Task: estimate the TASK on r2SCAN geometries result for SiGe (F-43m) with P on 0.926% of the Si sites (2.2×10²⁰ cm⁻³) (ordered alloy, periodic array of neutral dopants, at the undoped r2SCAN lattice, no spin-orbit coupling) (remark: not checked against measurements).
Answer: energy of the conduction valley at L relative to the band edge (undoped host) 0.541 eV and change on doping in the energy of the conduction valley at L relative to the band edge 0.028 eV

Task: estimate the LAK on r2SCAN geometries result for SiGe (space group F-43m) doped with 7.3×10²⁰ cm⁻³ Sb occupying 3.12% of the Ge sublattice (ordered alloy, periodically repeated neutral dopants, lattice constants fixed at the undoped r2SCAN values, no SOC) (remark: not checked against measurements).
Answer: energy of the conduction valley at L relative to the band edge (undoped host) 0.451 eV and change on doping in the energy of the conduction valley at L relative to the band edge 0.012 eV

Q: What does HSE06 on r2SCAN geometries give for SiGe (F-43m) with B on 3.7% of the Si sites (8.7×10²⁰ cm⁻³) (ordered alloy, periodic array of neutral dopants, at the undoped r2SCAN lattice, no spin-orbit coupling) (remark: not checked against measurements)?
A: The energy of the conduction valley at L relative to the band edge (undoped host) is 0.430 eV and the change on doping in the energy of the conduction valley at L relative to the band edge is -0.031 eV.

Q: What does r2SCAN meta-GGA give for SiGe (space group F-43m) doped with 7.3×10²⁰ cm⁻³ N occupying 3.12% of the Si sublattice (ordered alloy, periodically repeated neutral dopants, lattice constants fixed at the undoped r2SCAN values, no SOC) (remark: not checked against measurements)?
A: The energy of the conduction valley at L relative to the band edge (undoped host) is 0.421 eV.

Q: What does HSE06 on r2SCAN geometries give for GaAs (space group F-43m) doped with 6.9×10²⁰ cm⁻³ Te occupying 3.12% of the As sublattice (non-SOC calculation, ordered array of neutral impurities, host at its undoped r2SCAN lattice constants) (remark: not checked against measurements)?
A: The energy of the conduction valley at L relative to the band edge (undoped host) is 0.411 eV and the change on doping in the energy of the conduction valley at L relative to the band edge is -0.025 eV.

Task: estimate the TASK on r2SCAN geometries result for GaAs (space group F-43m) doped with 6.9×10²⁰ cm⁻³ Si occupying 3.12% of the As sublattice (non-SOC calculation, ordered array of neutral impurities, host at its undoped r2SCAN lattice constants) (remark: not checked against measurements).
Answer: energy of the conduction valley at L relative to the band edge (undoped host) 0.337 eV and change on doping in the energy of the conduction valley at L relative to the band edge -0.023 eV

Q: What does TASK on r2SCAN geometries give for SiGe (space group F-43m) doped with 7.3×10²⁰ cm⁻³ Tl occupying 3.12% of the Si sublattice (ordered alloy, periodically repeated neutral dopants, lattice constants fixed at the undoped r2SCAN values, no SOC) (remark: not checked against measurements)?
A: The energy of the conduction valley at L relative to the band edge (undoped host) is 0.541 eV and the change on doping in the energy of the conduction valley at L relative to the band edge is 0.004 eV.

Task: estimate the HSE06 on r2SCAN geometries result for GaAs (F-43m) with Ge on 3.12% of the As sites (6.9×10²⁰ cm⁻³) (periodic array of neutral dopants, at the undoped r2SCAN lattice, no spin-orbit coupling) (remark: not checked against measurements).
Answer: energy of the conduction valley at L relative to the band edge (undoped host) 0.411 eV and change on doping in the energy of the conduction valley at L relative to the band edge -0.017 eV